Computed values

orthorhombic YTe2S [Cmcm] / r2SCAN+rVV10, from the optical spectrum / Drude plasma frequency 6.82 eV
cubic MgTe3 [Im-3m] / r2SCAN, from the optical spectrum / Drude plasma frequency 8.06 eV
cubic LiMgPt [F-43m] / r2SCAN, from the optical spectrum / Drude plasma frequency 5.58 eV
rhombohedral Pd2Cu2Zn3Sn [R-3m] / r2SCAN+rVV10, from the optical spectrum / Drude plasma frequency 8.30 eV
rhombohedral SrCu2Ga [R-3m], wavelength: 633, thickness: 10 / r2SCAN+rVV10, from the optical spectrum / Drude plasma frequency 5.91 eV
hexagonal GeTaS2 [P6_3/mmc], wavelength: 633, thickness: 10 / r2SCAN, from the optical spectrum / Drude plasma frequency 4.25 eV
LiIr2Zn2 [R-3m], wavelength: 517, thickness: 10 / r2SCAN+rVV10, from the optical spectrum / Drude plasma frequency 5.27 eV
monoclinic PdNb2S6 [C2/m] / r2SCAN+rVV10, from the optical spectrum / Drude plasma frequency 1.68 eV
rhombohedral Ni4P5S3 [R3], wavelength: 633, thickness: 200 / r2SCAN, from the optical spectrum / Drude plasma frequency 2.46 eV
tetragonal Hg2Cd [I4/mmm] / r2SCAN+rVV10, from the optical spectrum / Drude plasma frequency 7.91 eV
ZrCl2F [Cmcm] / r2SCAN, from the optical spectrum / Drude plasma frequency 2.57 eV
hexagonal Lu2SnC [P6_3/mmc] / r2SCAN+rVV10, from the optical spectrum / Drude plasma frequency 4.71 eV
cubic LiMgAgIn [F-43m] / r2SCAN, from the optical spectrum / Drude plasma frequency 7.05 eV
tetragonal LiCuAl5 [P4/mmm] / r2SCAN, from the optical spectrum / Drude plasma frequency 6.88 eV
orthorhombic YRu2OsB2 [Cmmm] / r2SCAN, from the optical spectrum / Drude plasma frequency 4.46 eV
orthorhombic NaB2N2 [Pmc2_1] / r2SCAN+rVV10, from the optical spectrum / Drude plasma frequency 3.37 eV
D022 TaAl3 [I4/mmm] / r2SCAN, from the optical spectrum / Drude plasma frequency 1.98 eV
Sc2Zr3S7 [P-1] / r2SCAN, from the optical spectrum / Drude plasma frequency 3.72 eV
hexagonal KInC4 [P6/mmm] / r2SCAN+rVV10, from the optical spectrum / Drude plasma frequency 3.10 eV
cubic Sr3CaPd [Pm-3m] / r2SCAN, from the optical spectrum / Drude plasma frequency 3.03 eV
CsHfS2 [R-3m], wavelength: 633, thickness: 10 / PBE, from the optical spectrum / Drude plasma frequency 3.65 eV
tetragonal Y7Ru2Rh4Cl2 [I4/mmm], wavelength: 633, thickness: 10 / r2SCAN+rVV10, from the optical spectrum / Drude plasma frequency 3.32 eV
orthorhombic KB2P2 [Pmc2_1] / r2SCAN, from the optical spectrum / Drude plasma frequency 4.03 eV
hexagonal Sr2C6P [P-6m2] / r2SCAN+rVV10, from the optical spectrum / Drude plasma frequency 3.77 eV
orthorhombic Bi2O2(BO3) [Cmc2_1] / r2SCAN, from the optical spectrum / Drude plasma frequency 2.19 eV
trigonal HfTiCCl2 [P3m1] / r2SCAN+rVV10, from the optical spectrum / Drude plasma frequency 2.27 eV
LiCaPd [Pnma], wavelength: 633, thickness: 10 / PBEsol, from the optical spectrum / Drude plasma frequency 3.55 eV
tetragonal LaZn2Al2 [I4/mmm], wavelength: 633, thickness: 10 / PBEsol, from the optical spectrum / Drude plasma frequency 4.58 eV
orthorhombic Pt8Si [Cmmm], wavelength: 633, thickness: 10 / PBEsol, from the optical spectrum / Drude plasma frequency 5.50 eV
rhombohedral Li2MgGa3 [R-3m] / r2SCAN, from the optical spectrum / Drude plasma frequency 3.76 eV
Li2Mg2In [R-3m], wavelength: 300, thickness: 10 / r2SCAN, from the optical spectrum / Drude plasma frequency 5.53 eV
hexagonal YPt2In [P6_3/mmc], wavelength: 633, thickness: 10 / PBEsol, from the optical spectrum / Drude plasma frequency 4.71 eV